Q: What does PBEsol+SOC give for tetragonal NiCoIrTa (space group I$\bar{4}$m2) (in the TaIrPtNi lattice)?
A: The net magnetization is 0.25 Bohr magnetons per atom.